Calculated properties

Crystal, System, Method, Remark, Shortest Ru–Ru bond [Å], Maximum Ru–Ru bond length [Å], r(Ru_surf–O_ads) [Å]
clean Ru(0001), "surface Ru atom (bonded to 9 Ru, and to O of the adsorbate; 0.1 Å above the adsorbate-free surface's top heavy atom; one of 3 alike) beside reacted N2O (split into N2 (on Ru) and O (on Ru)), coverage 0.99 per nm²", r2SCAN+rVV10, other products may be lower, 2.58, 2.87, 1.99